According to HSE06, wakefieldite (yttrium vanadate) has an energy of formation of -3.21 eV per atom.
According to PBEsol, orthorhombic KCuS (Pnma, No. 62) has an energy of formation of -0.73 eV per atom.
At the OFR2 level, hexagonal ordered Ta0.125Nb0.875N (P-6m2, No. 187) (remark: doubtful: it includes the strain energy of another functional's geometry) shows an energy of formation of -1.38 eV per atom.
According to vdW-DF-C09, monoclinic Hf2Ni3Cu4 (C2/m, No. 12) (remark: doubtful: it includes the strain energy of another functional's geometry) has an energy of formation of -0.34 eV per atom.
According to PBEsol, monoclinic Mo2WMn6Si3 (C2/m, No. 12) has an energy of formation of -0.31 eV per atom.
According to PBEsol, RuSeTe (P21/c) has an energy of formation of -0.39 eV per atom.
According to HSE06, tetragonal La2ZnIn (P4/mmm, No. 123) (remark: doubtful: it includes the strain energy of another functional's geometry) has an energy of formation of -0.49 eV per atom.
According to HSE06, Pt2Pd8Bi (C2/m) (remark: doubtful: it includes the strain energy of another functional's geometry) has an energy of formation of -0.20 eV per atom.